[r²SCAN molecular dynamics] fluorinated monoclinic HfO2(-111), with 18.3 F per nm², recoil ejection of HfF5 from the surface, kick along the outward normal to the group HfF5 as a whole with ligands that it shared with its neighbours, which has 3 Hf-O and 7 F-Hf bonds to the surface and whose Hf lies 1.78 Å below the highest atom, 1.31 nm² cell at 0 K, one trajectory after a recoil of 11.4 eV, the departing fragment being the kicked atoms with any ligands that hung on them, less any that have broken away (remark: may be off, as the trajectory didn't conserve energy well): greatest force pulling the departing fragment back = 8.95 eV/Å, rise of the departing fragment at the greatest force = 0.46 Å
[rev-vdW-DF2] B adatom on Cu(100), 1.7 × 10¹⁴ B atoms/cm², lowest-energy position: vibrational frequency of B in the fixed host (lowest of three modes) = 286 cm⁻¹, vibrational frequency of B in the fixed host (middle of three modes) = 599 cm⁻¹, vibrational frequency of B in the fixed host (highest of three modes) = 603 cm⁻¹